First-principles data

amorphous-phase InGaZnO₄, Ga atom (bonded to 4 O; 2.70 Å from the defect) at interstitial H (charge -1; as a hydroxyl; nearest metals Zn at 2.3 Å, Zn at 2.5 Å, Ga at 2.6 Å, Zn at 2.6 Å and Ga at 2.7 Å) by LAK on r2SCAN geometries (remark: such values missed their lab check; a learned potential made the glass; metals trap two of the electrons, and in HSE06 such forms are almost never as stable as charge +1) => quadrupole coupling C_Q of ⁷¹Ga 17.1 MHz
4H-SiC (space group P6₃mc), P_Si–Hᵢ center, Si_h site, net magnetic moment 0 μB at q = +2 and 1 μB at q = +1, not the lowest-energy form but a metastable one at q = +2 by HISS (remark: one charge is never the lowest (negative U); the pair isn't bound at some charges; one vibration describes it poorly; from an extrapolated curve; such barriers missed their lab check, and real ones can be far lower) => Marcus capture barrier (electron capture at charge +2) 0.00 eV, Marcus capture barrier (hole capture at charge +1) 0.01 eV